Calculated properties

aqueous conversion of [VO(C6H5O2)(OH)2] (tetrahedral, singlet, ligand bound by 1 phenolic O, protonated at phenolic O) to [VO(C6H4O2)(OH)(H2O)2] (octahedral, singlet, ligand bound by 2 phenolic O), balanced by liquid water; ligand, in any protonation state: catecholate | PBE0-D3(BJ)/SMD//B3LYP-D4 with no outer waters (remark: not checked against measurements) | ΔG°(25 °C): 27.7 kJ mol⁻¹
the aqueous conversion of [In(C2O4)(H2O)4]⁺ (octahedral, singlet, ligand bound by 2 carboxyl O) to [In(C2O4)(H2O)5]⁺ (capped trigonal prismatic, singlet, ligand bound by 2 carboxyl O), balanced by liquid water; ligand, in any protonation state: oxalate | r2SCAN-D4/SMD//B3LYP-D4 with no outer waters (remark: not checked against measurements) | ΔG°(25 °C): 6.4 kJ mol⁻¹